DFT results

compound  case  method  remark  result
amorphous oxide with a metal composition of In:Ga:Zn = 1:2:1  O atom (bonded to 3 Ga and 1 Zn; 3.90 Å from the defect) at interstitial H (charge -1; as a hydroxyl; nearest metals Zn at 2.3 Å, Ga at 2.4 Å, Zn at 2.9 Å, In at 2.9 Å and Ga at 3.0 Å)  r2SCAN meta-GGA  such values missed their lab check; a learned potential made the glass; metals trap two of the electrons, and in HSE06 such forms are almost never as stable as charge +1; includes a lasting rearrangement of the glass  ¹⁷O QCC (C_Q) 2.22 MHz; η_Q 0.69
amorphous In-Ga-Zn oxide (In:Ga:Zn = 1:3:2)  O atom (bonded to 1 In, 1 Ga and 3 Zn at 2.01 to 2.31 Å), defect-free, quenched sample 3  r2SCAN with semicore states  such values missed their lab check; a learned potential made the glass  ¹⁷O QCC (C_Q) 1.68 MHz
amorphous InGaZnO4  O atom (bonded to 2 Ga and 1 Zn; 3.69 Å from the defect) at interstitial H (charge -1; as a hydroxyl; nearest metals Ga at 2.6 Å, Zn at 2.6 Å, Zn at 2.7 Å, In at 3.0 Å and Ga at 3.2 Å)  HSE06 on r2SCAN geometries  such values missed their lab check; a learned potential made the glass; it may ionize in a larger cell; metals trap two of the electrons, and in HSE06 such forms are almost never as stable as charge +1; includes a lasting rearrangement of the glass  ¹⁷O QCC (C_Q) 5.15 MHz
amorphous oxide with a metal composition of In:Ga:Zn = 2:1:3  O atom (bonded to 1 In and 3 Zn at 1.91 to 2.34 Å), non-defective cell, melt-quench realization 1  r2SCAN with semicore states  such values missed their lab check; a learned potential made the glass  ¹⁷O QCC (C_Q) -2.40 MHz
amorphous oxide with a metal composition of In:Ga:Zn = 1:1:4  O atom (bonded to 1 In, 1 Ga and 1 Zn; 2.84 Å from the defect) at interstitial H (charge -1; as H on metal; nearest metals Ga at 1.5 Å, In at 2.3 Å, Zn at 2.5 Å, Zn at 2.5 Å and Zn at 3.1 Å)  HSE06 on r2SCAN geometries  such values missed their lab check; a learned potential made the glass; usually not the lowest form at this charge; includes a lasting rearrangement of the glass  ¹⁷O QCC (C_Q) 3.39 MHz
amorphous Ga-Zn-O with Ga:Zn = 1:1  O atom (bonded to 3 Ga; 2.71 Å from the defect) at an O vacancy (charge 0; the missing O was bonded to 3 Ga; nearest metals Ga at 1.5 Å, Ga at 1.7 Å, Ga at 2.7 Å, Zn at 3.1 Å and Zn at 3.2 Å)  HSE06 on r2SCAN geometries  such values missed their lab check; a learned potential made the glass  ¹⁷O QCC (C_Q) 4.80 MHz
amorphous oxide with a metal composition of In:Ga:Zn = 1:3:6  O atom (bonded to 2 Ga and 1 Zn at 1.86 to 1.98 Å), non-defective cell, melt-quench realization 4  r2SCAN meta-GGA  such values missed their lab check; a learned potential made the glass  ¹⁷O QCC (C_Q) 5.00 MHz; η_Q 0.18
amorphous In-Zn-O with In:Zn = 1:3  O atom (bonded to 1 In and 3 Zn; 3.14 Å from the defect) at an O vacancy holding one H (charge +1; as H on metal; the missing O was bonded to 4 Zn; nearest metals Zn at 1.7 Å, Zn at 2.0 Å, Zn at 2.4 Å, Zn at 2.6 Å and Zn at 3.4 Å)  r2SCAN meta-GGA  such values missed their lab check; a learned potential made the glass; includes a lasting rearrangement of the glass  ¹⁷O QCC (C_Q) -1.06 MHz; η_Q 0.80
amorphous In2O3  O atom (bonded to 3 In; 2.89 Å from the defect) at interstitial H (charge -1; as H on metal; nearest metals In at 1.8 Å, In at 1.9 Å, In at 2.8 Å, In at 2.9 Å and In at 3.5 Å)  LAK on r2SCAN geometries  such values missed their lab check; a learned potential made the glass; usually not the lowest form at this charge; the sign means little, as η is near 1  ¹⁷O QCC (C_Q) -3.70 MHz
amorphous oxide with a metal composition of In:Ga:Zn = 10:1:1  O atom (bonded to 3 In; 3.33 Å from the defect) at an O vacancy holding one H (charge +1; as H on metal; the missing O was bonded to 3 In; nearest metals In at 1.8 Å, In at 2.2 Å, In at 2.3 Å, In at 3.2 Å and In at 3.6 Å)  LAK on r2SCAN geometries  such values missed their lab check; a learned potential made the glass  ¹⁷O QCC (C_Q) 4.31 MHz
amorphous oxide with a metal composition of In:Ga:Zn = 4:2:3  O atom (bonded to 1 In and 2 Zn; 3.69 Å from the defect) at interstitial H (charge -1; as a hydroxyl; nearest metals Zn at 2.6 Å, In at 2.6 Å, In at 2.7 Å, Ga at 2.8 Å and Ga at 3.1 Å)  r2SCAN meta-GGA  such values missed their lab check; a learned potential made the glass; it may ionize in a larger cell; metals trap two of the electrons, and in HSE06 such forms are almost never as stable as charge +1  ¹⁷O QCC (C_Q) 5.61 MHz; η_Q 0.53
amorphous oxide with a metal composition of In:Ga:Zn = 3:1:1  O atom (bonded to 2 In, 1 Ga and 1 Zn; 2.85 Å from the defect) (the lower in coupling of 2 such) at an O vacancy holding one H (charge -1; as H on metal; the missing O was bonded to 3 In; nearest metals In at 1.8 Å, In at 1.9 Å, In at 2.1 Å, Ga at 3.5 Å and In at 3.7 Å)  LAK on r2SCAN geometries  such values missed their lab check; a learned potential made the glass; it may ionize in a larger cell; metals trap two of the electrons, and in HSE06 such forms are almost never as stable as charge +1  ¹⁷O QCC (C_Q) -2.07 MHz
amorphous oxide with a metal composition of In:Ga:Zn = 2:3:1  O atom (bonded to 2 In and 1 Ga; 2.12 Å from the defect) at an O vacancy (charge +2; the missing O was bonded to 1 In and 2 Ga; nearest metals In at 2.2 Å, Ga at 2.2 Å, Ga at 2.3 Å, In at 3.4 Å and Zn at 3.4 Å)  HSE06 on r2SCAN geometries  such values missed their lab check; a learned potential made the glass  ¹⁷O QCC (C_Q) 5.98 MHz
non-crystalline Ga2O3  O atom (bonded to 4 Ga; 2.48 Å from the defect) at an O vacancy holding one H (charge -1; as H on metal; the missing O was bonded to 3 Ga; nearest metals Ga at 1.7 Å, Ga at 1.9 Å, Ga at 2.2 Å, Ga at 2.7 Å and Ga at 3.2 Å)  LAK on r2SCAN geometries  such values missed their lab check; a learned potential made the glass; metals trap two of the electrons, and in HSE06 such forms are almost never as stable as charge +1  ¹⁷O QCC (C_Q) 3.77 MHz
amorphous In-Zn-O with In:Zn = 1:1  O atom (bonded to 2 In and 1 Zn; 2.50 Å from the defect) at an O vacancy holding one H (charge -1; as H on metal; the missing O was bonded to 4 In; nearest metals In at 1.9 Å, In at 2.1 Å, In at 2.3 Å, In at 2.6 Å and Zn at 3.1 Å)  LAK on r2SCAN geometries  such values missed their lab check; a learned potential made the glass; it may ionize in a larger cell; metals trap two of the electrons, and in HSE06 such forms are almost never as stable as charge +1  ¹⁷O QCC (C_Q) 4.65 MHz
amorphous oxide with a metal composition of In:Ga:Zn = 5:1:3  O atom (bonded to 3 In and 1 Zn; to 4 In without the defect; 1.46 Å from the defect) at an O vacancy holding one H (charge +1; as H on metal; the missing O was bonded to 3 In and 1 Zn; nearest metals Zn at 1.6 Å, In at 2.1 Å, In at 2.6 Å, Zn at 3.0 Å and In at 3.0 Å)  r2SCAN meta-GGA  such values missed their lab check; a learned potential made the glass; the sign means little, as η is near 1  ¹⁷O QCC (C_Q) 3.02 MHz; η_Q 0.98
amorphous Ga-Zn-O with Ga:Zn = 1:5  O atom (bonded to 4 Zn at 1.89 to 2.10 Å), non-defective cell, melt-quench realization 1  LAK on r2SCAN geometries  such values missed their lab check; a learned potential made the glass; the sign means little, as η is near 1  ¹⁷O QCC (C_Q) -2.45 MHz
amorphous In-Ga-Zn oxide (In:Ga:Zn = 3:1:2)  O atom (bonded to 2 In, 1 Ga and 1 Zn; 3.39 Å from the defect) at an O vacancy (charge +2; the missing O was bonded to 2 In and 1 Ga; nearest metals Ga at 2.4 Å, In at 2.6 Å, Ga at 3.2 Å, In at 3.3 Å and Zn at 3.4 Å)  LAK on r2SCAN geometries  such values missed their lab check; a learned potential made the glass  ¹⁷O QCC (C_Q) -1.49 MHz
amorphous oxide with a metal composition of In:Ga:Zn = 4:1:1  O atom (bonded to 3 In; 3.66 Å from the defect) at an O vacancy (charge +2; the missing O was bonded to 4 In; nearest metals In at 2.2 Å, In at 2.2 Å, In at 2.7 Å, In at 3.4 Å and In at 3.7 Å)  HSE06 on r2SCAN geometries  such values missed their lab check; a learned potential made the glass; includes a lasting rearrangement of the glass  ¹⁷O QCC (C_Q) 4.63 MHz
amorphous In-Zn-O with In:Zn = 1:5  O atom (bonded to 1 In and 2 Zn; 3.96 Å from the defect) at an O vacancy (charge +2; the missing O was bonded to 3 In; nearest metals In at 2.1 Å, In at 2.3 Å, In at 2.9 Å, Zn at 2.9 Å and Zn at 3.1 Å)  HSE06 on r2SCAN geometries  such values missed their lab check; a learned potential made the glass; includes a lasting rearrangement of the glass  ¹⁷O QCC (C_Q) 4.25 MHz
amorphous In-Ga-O with In:Ga = 1:2  O atom (bonded to 1 In and 2 Ga; 2.74 Å from the defect) at interstitial H (charge -1; as H on metal; nearest metals Ga at 1.5 Å, Ga at 2.1 Å, In at 2.8 Å, Ga at 2.8 Å and In at 2.9 Å)  r2SCAN meta-GGA  such values missed their lab check; a learned potential made the glass; usually not the lowest form at this charge  ¹⁷O QCC (C_Q) 5.94 MHz; η_Q 0.40
amorphous oxide with a metal composition of In:Ga:Zn = 5:1:6  O atom (bonded to 3 In and 1 Zn at 2.08 to 2.27 Å), non-defective cell, melt-quench realization 3  HSE06 on r2SCAN geometries  such values missed their lab check; a learned potential made the glass  ¹⁷O QCC (C_Q) 2.19 MHz
amorphous In-Ga-O with In:Ga = 1:1  O atom (bonded to 3 In and 1 Ga; 2.89 Å from the defect) at an O vacancy holding one H (charge +1; as H on metal; the missing O was bonded to 3 In; nearest metals In at 2.0 Å, In at 2.2 Å, In at 2.5 Å, Ga at 3.4 Å and In at 3.4 Å)  LAK on r2SCAN geometries  such values missed their lab check; a learned potential made the glass  ¹⁷O QCC (C_Q) 0.69 MHz
amorphous In-Ga-O with In:Ga = 1:5  O atom (bonded to 1 In and 2 Ga; 2.90 Å from the defect) at an O vacancy (charge 0; the missing O was bonded to 3 Ga; nearest metals Ga at 1.5 Å, Ga at 1.6 Å, Ga at 2.2 Å, Ga at 3.5 Å and Ga at 3.9 Å)  LAK on r2SCAN geometries  such values missed their lab check; a learned potential made the glass  ¹⁷O QCC (C_Q) 4.51 MHz
amorphous oxide with a metal composition of In:Ga:Zn = 2:1:1  O atom (bonded to 4 In; 2.32 Å from the defect) at an O vacancy holding two H (charge +2; as one H on metal and a hydroxyl; the missing O was bonded to 3 In and 1 Zn; nearest metals Zn at 1.8 Å, In at 2.1 Å, In at 2.4 Å, In at 2.4 Å and Ga at 3.8 Å)  LAK on r2SCAN geometries  such values missed their lab check; a learned potential made the glass  ¹⁷O QCC (C_Q) 3.68 MHz
amorphous In-Ga-O with In:Ga = 3:1  O atom (bonded to 4 In; 2.89 Å from the defect) at an O vacancy holding two H (charge 0; as two H on metals; the missing O was bonded to 2 In and 2 Ga; nearest metals Ga at 2.1 Å, In at 2.1 Å, Ga at 2.2 Å, In at 2.5 Å and Ga at 3.3 Å)  LAK on r2SCAN geometries  such values missed their lab check; a learned potential made the glass  ¹⁷O QCC (C_Q) 1.80 MHz
amorphous In-Ga-Zn oxide (In:Ga:Zn = 2:1:2)  O atom (bonded to 1 In, 1 Ga and 1 Zn; 3.26 Å from the defect) at an O vacancy holding one H (charge +1; as H on metal; the missing O was bonded to 2 In, 1 Ga and 1 Zn; nearest metals Zn at 1.9 Å, In at 2.2 Å, Ga at 2.4 Å, In at 2.6 Å and Zn at 3.1 Å)  r2SCAN meta-GGA  such values missed their lab check; a learned potential made the glass  ¹⁷O QCC (C_Q) 3.33 MHz; η_Q 0.79